{"formula": "W on Se's site in free-standing monolayer 2H-MoSe2", "xc": "HSE06 hybrid DFT", "remark": "such sites, shapes and spins missed their lab check", "net spin moment (charge 0) [μB]": 0.0, "distance from the W atom to its nearest neighbour, Mo (charge 0) [Å]": 2.40, "Bader charge of the W atom (charge 0) [e]": 0.56, "net spin moment (charge -1) [μB]": 1, "distance from the W atom to its nearest neighbour, Mo (charge -1) [Å]": 2.41, "Bader charge of the W atom (charge -1) [e]": 0.45}
{"formula": "Zn replacing Al near the interface of an amorphous Al2O3 layer on amorphous InGaZnO4", "case": "site in the amorphous Al2O3 film, 5.0 Å off interface 1, CN = 5 (O)", "xc": "HSE06 hybrid DFT", "remark": "one site in one model", "net spin moment (charge state -1) [μB]": 0.00, "length of the Zn atom's shortest bond, to O (charge state -1) [Å]": 1.922, "intrinsic atomic orbital (IAO) charge of the Zn atom (charge state -1) [e]": 1.56}
{"formula": "O interstitial close to the Si(001)/Si2N2O interface", "case": "3.8 Å into the Si from interface 2, bonded to 2 Si at charge 0", "xc": "HSE06 hybrid DFT", "remark": "one site in one model", "net spin moment (charge state 0) [μB]": 0.00, "length of the O atom's shortest bond, to Si (charge state 0) [Å]": 1.639, "intrinsic atomic orbital (IAO) charge of the O atom (charge state 0) [e]": -0.91}
{"formula": "V_O–F complex near the o-Hf0.5Zr0.5O2(100)/a-SiO2 interface", "case": "located 1.8 Å inside the orthorhombic Hf0.5Zr0.5O2 layer from interface 1", "xc": "HSE06 hybrid DFT", "remark": "one site in one model", "net spin moment (charge state 0) [μB]": 1, "length of the F atom's shortest bond, to Hf (charge state 0) [Å]": 2.101, "intrinsic atomic orbital (IAO) charge of the F atom (charge state 0) [e]": -0.50, "largest Hirshfeld spin of one atom, on Zr (charge state 0) [μB]": 0.62}
{"formula": "intralayer interstitial B in free-standing monolayer PtSe2 (1T phase)", "xc": "HSE06 hybrid DFT", "remark": "such sites, shapes and spins missed their lab check", "net spin moment (charge -1) [μB]": 0.0, "distance from the B atom to its nearest neighbour, Pt (charge -1) [Å]": 2.02, "Bader charge of the B atom (charge -1) [e]": 0.91}
{"formula": "interstitial C near the interface between nitrided SiO2 and the polar faces of 4H-SiC", "case": "0.6 Å into the amorphous SiO2 from interface 2, the C face, (000-1), of 4H-SiC against nitrided SiO2, bonded to 1 C + 3 Si at charge +2, bonded to 1 C + 2 Si at charge -4", "xc": "HSE06 hybrid DFT", "remark": "one site in one model; its rebonding leaves an atom further out short of a bond; the defect moves or rebonds away from this site", "net spin moment (charge state -4) [μB]": 0.00, "length of the C atom's shortest bond, to C (charge state -4) [Å]": 1.486, "intrinsic atomic orbital (IAO) charge of the C atom (charge state -4) [e]": -1.00}
{"formula": "H interstitial at Si3N4/polar Al0.25Ga0.75N interfaces", "case": "a-Si3N4 on N-face Al0.25Ga0.75N(000-1), interface 2, 0.1 Å into the Si3N4, q = +1: bonded to 1 N, q = -1: bonded to 1 Si", "xc": "HSE06 hybrid DFT", "remark": "one site in one model", "net spin moment (charge state +1) [μB]": 0.00, "length of the H atom's shortest bond, to N (charge state +1) [Å]": 1.022, "intrinsic atomic orbital (IAO) charge of the H atom (charge state +1) [e]": 0.32}
{"formula": "interstitial Ti atom in a-SiOₓ (x = 1.5)", "case": "net charge +1, mean of the cells", "xc": "r2SCAN meta-GGA", "remark": "the glass is a bond-switching model; an electronic state is unsure", "net spin moment (at the transition state of migration) [μB]": 3, "distance from Ti to its nearest atom (at the transition state of migration) [Å]": 2.19, "strain energy of the glass (at the transition state of migration) [eV]": 1.02}
{"formula": "Al on In's site with added F near the interface of amorphous HfO2 on amorphous In2O3", "case": "0.3 Å into the amorphous In2O3 from interface 1", "xc": "HSE06 hybrid DFT", "remark": "one site in one model; the passivant doesn't stay bonded at the defect; its depth differs with its charge", "net spin moment (charge state +1) [μB]": 0.00}
{"formula": "O interstitial at SiO2/polar GaN interfaces", "case": "3.0 Å into the GaN from interface 1, the Ga face, (0001), of GaN against SiO2, bonded to 4 Ga at charge +2, bonded to 3 Ga + 1 N at charge 0", "xc": "HSE06 hybrid DFT", "remark": "one site in one model; the defect moves or rebonds away from this site", "net spin moment (charge state +1) [μB]": 1, "length of the O atom's shortest bond, to Ga (charge state +1) [Å]": 2.017, "intrinsic atomic orbital (IAO) charge of the O atom (charge state +1) [e]": -0.70, "largest Hirshfeld spin of one atom, on N (charge state +1) [μB]": 0.57}
{"formula": "O vacancy near the amorphous La2O3/amorphous SiO2 interface", "case": "site with 1 La and 2 Si neighbors in amorphous SiO2, 1.5 Å away from interface 2", "xc": "HSE06 hybrid DFT", "remark": "one site in one model", "net spin moment (charge state 0) [μB]": 0.00, "shortest distance across the vacancy, Si-La (charge state 0) [Å]": 2.98}
{"formula": "near-interfacial V_O defect with one N atom added, a-SiO2 on a-InGaZnO4", "case": "6.3 Å from interface 2 on the amorphous InGaZnO4 side", "xc": "HSE06 hybrid DFT", "remark": "one site in one model", "net spin moment (charge state +1) [μB]": 0.00, "length of the N atom's shortest bond, to O (charge state +1) [Å]": 1.495, "intrinsic atomic orbital (IAO) charge of the N atom (charge state +1) [e]": -0.77}